Calculated properties

1. CrNb4 (space group I4/m): HSE06 near-Fermi-level density of states (DOS, window half-width ≈ 0.2 eV) 1.015 states/eV per atom
2. Cr3C2 (space group P4/mbm), +0.5% biaxial strain in the (110) plane: r2SCAN near-Fermi-level density of states (DOS, window half-width ≈ 0.2 eV) 0.871 states/eV per atom, strain energy per atom 0.696 meV/atom, mean in-plane normal stress in the tension-positive convention 2.775 GPa
3. hexagonal strontium cobalt antimonide (SrCoSb) (space group #194): rVV10 (remark: doubtful) near-Fermi-level density of states (DOS, window half-width ≈ 0.2 eV) 1.108 states/eV per atom
4. tetragonal CrNi5 intermetallic (space group #123): mBEEF near-Fermi-level density of states (DOS, window half-width ≈ 0.2 eV) 1.028 states/eV per atom, spin polarization P close to the Fermi level -32.62 %, maximum spin magnetic moment on a single atom 0.832 μ_B
5. hexagonal Mg4Pt2GaSn intermetallic (space group #187): r2SCAN-L near-Fermi-level density of states (DOS, window half-width ≈ 0.2 eV) 0.176 states/eV per atom
6. orthorhombic Zr3Ir2Cu intermetallic (space group #65): r2SCAN near-Fermi-level density of states (DOS, window half-width ≈ 0.2 eV) 0.581 states/eV per atom
7. orthorhombic MgRuCuZn intermetallic (space group #47): HSE06 near-Fermi-level density of states (DOS, window half-width ≈ 0.2 eV) 0.233 states/eV per atom, ⟨v_F⟩ 8.032 10⁵ m/s
8. tetragonal ordered Mg3Sn0.5Si0.5O (space group #123): LAK near-Fermi-level density of states (DOS, window half-width ≈ 0.2 eV) 0.061 states/eV per atom
9. tetragonal calcium bismuth sulfide (CaBi2S4) (space group #97), in the CaIn2S4 lattice: PBEsol near-Fermi-level density of states (DOS, window half-width ≈ 0.2 eV) 0.125 states/eV per atom
10. trigonal HfPt2Se5Te (space group #156), (0001) plane strained biaxially by -1.5%: HSE06 (remark: doubtful: the average over energy may be far from the value at the Fermi level itself, and can even change the other way) near-Fermi-level density of states (DOS, window half-width ≈ 0.2 eV) 0.073 states/eV per atom
11. rhombohedral CuGeF6 (space group #148), in the CuSiF6 lattice: r2SCAN near-Fermi-level density of states (DOS, window half-width ≈ 0.2 eV) 0.618 states/eV per atom, spin polarization P close to the Fermi level -100 %, maximum spin magnetic moment on a single atom 0.810 μ_B
12. orthorhombic YScTi2V2Ir4 (space group #21): r2SCAN+SOC near-Fermi-level density of states (DOS, window half-width ≈ 0.2 eV) 0.706 states/eV per atom
13. orthorhombic Ti2V4Pd3 intermetallic (space group #42), under +3% shear between [010] and [001]: r2SCAN near-Fermi-level density of states (DOS, window half-width ≈ 0.2 eV) 1.268 states/eV per atom, strain energy per atom 3.304 meV/atom, shear stress τ 2.394 GPa
14. tetragonal calcium indium antimonide (CaIn2Sb) (space group #123), at a pressure of 1.5 GPa: r2SCAN near-Fermi-level density of states (DOS, window half-width ≈ 0.2 eV) 0.396 states/eV per atom, ⟨v_F⟩ 8.171 10⁵ m/s
15. tetragonal Ca2PdGa3Al4 intermetallic (space group #115): WC near-Fermi-level density of states (DOS, window half-width ≈ 0.2 eV) 0.340 states/eV per atom
16. hexagonal CuCo7 intermetallic (space group #187): r2SCAN+rVV10 near-Fermi-level density of states (DOS, window half-width ≈ 0.2 eV) 0.711 states/eV per atom, spin polarization P close to the Fermi level -64.21 %, maximum spin magnetic moment on a single atom 1.887 μ_B
17. tetragonal Nb4Al3 intermetallic (space group #139): r2SCAN+rVV10 near-Fermi-level density of states (DOS, window half-width ≈ 0.2 eV) 0.852 states/eV per atom
18. tetragonal TiRu2Ni intermetallic (space group #123), in the WRu2Ni lattice: r2SCAN near-Fermi-level density of states (DOS, window half-width ≈ 0.2 eV) 0.956 states/eV per atom, ⟨v_F⟩ 4.044 10⁵ m/s, Voigt–Reuss–Hill shear modulus 95.09 GPa, Young's modulus (Voigt–Reuss–Hill average) 251.2 GPa, elastic modulus C11 334.2 GPa, elastic modulus C12 158.1 GPa
19. tetragonal Pd7In intermetallic (space group #139), at a pressure of 5 GPa: LDA (VWN) near-Fermi-level density of states (DOS, window half-width ≈ 0.2 eV) 1.272 states/eV per atom
20. orthorhombic YZnAl intermetallic (space group #44): HSE06 near-Fermi-level density of states (DOS, window half-width ≈ 0.2 eV) 0.494 states/eV per atom
21. Ta5W4Mo (space group P4/mmm), +3% uniaxial strain along [110], other dimensions held: r2SCAN near-Fermi-level density of states (DOS, window half-width ≈ 0.2 eV) 0.704 states/eV per atom, uniaxial normal stress (compression negative) 9.627 GPa
22. MnTe5 (space group Cmmm): r2SCAN (remark: not the ground state) near-Fermi-level density of states (DOS, window half-width ≈ 0.2 eV) 0.227 states/eV per atom, spin polarization P close to the Fermi level 41.75 %, maximum spin magnetic moment on a single atom 4.262 μ_B
23. tetragonal niobium telluride (Nb5Te2) (space group #139): vdW-DF3-opt1 near-Fermi-level density of states (DOS, window half-width ≈ 0.2 eV) 0.923 states/eV per atom
24. orthorhombic lanthanum chromium carbide (LaCrC2) (space group #38), at a pressure of 2 GPa: PBEsol (remark: doubtful: the average over energy may be far from the value at the Fermi level itself, and can even change the other way) near-Fermi-level density of states (DOS, window half-width ≈ 0.2 eV) 0.389 states/eV per atom